DFT results

PET-OMAD-S (machine-learned potential) predicts that rutile WO2 has an elastic stiffness constant C44 of 127.6 GPa and a Hill-averaged Poisson ratio of 0.296.

SevenNet-l3i5 (machine-learned potential) predicts that BaCaHf2O6 (space group P4/mmm) has an elastic stiffness constant C44 of 65.72 GPa, a Hill-averaged Poisson ratio of 0.270, an isotropic aggregate VP of 6.188 km s⁻¹, a S-wave velocity of the polycrystalline material of 3.474 km s⁻¹ and an elastic-constant Debye temperature TD of 474.0 K.

SevenNet-0 (machine-learned potential) gives ordered HgS0.5Se0.5 (space group P-4m2) an elastic stiffness constant C44 of 10.77 GPa, a Hill-averaged Poisson ratio of 0.400, an isotropic aggregate VP of 2.789 km s⁻¹, a S-wave velocity of the polycrystalline material of 1.139 km s⁻¹ and an elastic-constant Debye temperature TD of 125.1 K.

MACE-MPA-0 (machine-learned potential) gives Cu2InGaO4 (space group P-3m1) an elastic stiffness constant C44 of 27.30 GPa, a Hill-averaged Poisson ratio of 0.347, an isotropic aggregate VP of 5.579 km s⁻¹, a S-wave velocity of the polycrystalline material of 2.697 km s⁻¹ and an elastic-constant Debye temperature TD of 384.4 K.

MACE-MPA-0 (machine-learned potential) gives wurtzite MgO (space group P6_3mc) an elastic stiffness constant C44 of 55.73 GPa, a Hill-averaged Poisson ratio of 0.318, an isotropic aggregate VP of 8.222 km s⁻¹, a S-wave velocity of the polycrystalline material of 4.249 km s⁻¹ and an elastic-constant Debye temperature TD of 616.7 K. When MgO (Fm-3m) is measured, the Debye temperature is 940 K. When MgO (periclase, Fm-3m) is measured, the longitudinal speed of sound is 9.7 km/s (298 K, VRH aggregate from single-crystal moduli) and the transverse speed of sound is 6.05 km/s (298 K, isotropic aggregate (VRH)). When MgO (phase not stated) is measured, the Poisson's ratio is 0.18 (zero pressure).

PET-OMAD-S+D3(BJ) (machine-learned potential) predicts that Li6SbBi (space group R-3m) has an elastic stiffness constant C44 of 23.18 GPa, a Hill-averaged Poisson ratio of 0.206, an isotropic aggregate VP of 3.870 km s⁻¹, a S-wave velocity of the polycrystalline material of 2.354 km s⁻¹ and an elastic-constant Debye temperature TD of 305.9 K.

PET-OMat-S (machine-learned potential) gives RuRhGa2 (space group P4/mmm) an elastic stiffness constant C44 of 80.24 GPa, a Hill-averaged Poisson ratio of 0.307, an isotropic aggregate VP of 5.417 km s⁻¹, a S-wave velocity of the polycrystalline material of 2.856 km s⁻¹ and an elastic-constant Debye temperature TD of 395.4 K.

PET-OMAD-S (machine-learned potential) gives HfVWC2 (space group R3m) an elastic stiffness constant C44 of 108.0 GPa, a Hill-averaged Poisson ratio of 0.276, an isotropic aggregate VP of 5.688 km s⁻¹, a S-wave velocity of the polycrystalline material of 3.163 km s⁻¹ and an elastic-constant Debye temperature TD of 460.7 K.

PBE+D3 predicts that ordered InAs0.5Sb0.5 (space group P-4m2) (remark: doubtful) has an elastic stiffness constant C44 of 26.31 GPa, a Hill-averaged Poisson ratio of 0.310, an empirically estimated Vickers hardness of 2.983 GPa, an isotropic aggregate VP of 3.624 km s⁻¹, a S-wave velocity of the polycrystalline material of 1.901 km s⁻¹ and an elastic-constant Debye temperature TD of 198.6 K.

DFT-LDA gives CdAg (space group Pm-3m) an elastic stiffness constant C44 of 63.65 GPa and a Hill-averaged Poisson ratio of 0.409.

PET-OMat-S (machine-learned potential) gives CrMnP (space group P4/nmm) an elastic stiffness constant C44 of 109.8 GPa.

GGA-PBE gives fcc Cu an elastic stiffness constant C44 of 78.55 GPa. In the lab, it shows a C44 of 75.3 GPa (fcc).